zinc-blende AsGa, Ga_As–V_As complex, charge +2, spin 1/2, about Cs symmetry, nucleus: Ga with 1 Ga at 2.35 Å and 2 As at 2.43 to 2.44 Å, 2.35 Å from the atom with the most spin; DFT-HSE06 (remark: probably depends on the cell's size; the isotropic part lacks core polarization); principal value of A(⁶⁹Ga) closest to zero -73.7 MHz; middle principal value of A(⁶⁹Ga) by magnitude -74.2 MHz; ⁶⁹Ga principal hyperfine coupling constant (largest in magnitude) -77.9 MHz
beta-Ga2O3 (space group C2/m), Al_Ga–Ca_Ga complex, charge 0, spin 1/2, on the Ga site with 6 O at a mean 2.00 Å and the Ga site with 6 O at a mean 2.00 Å, about C1 symmetry, nucleus: Ga with 4 O at 1.79 to 1.88 Å, 3.37 Å from the atom with the most spin; DFT-HSE06 (remark: the isotropic part lacks core polarization); principal value of A(⁶⁹Ga) closest to zero -5.99 MHz; middle principal value of A(⁶⁹Ga) by magnitude -7.21 MHz; ⁶⁹Ga principal hyperfine coupling constant (largest in magnitude) -7.64 MHz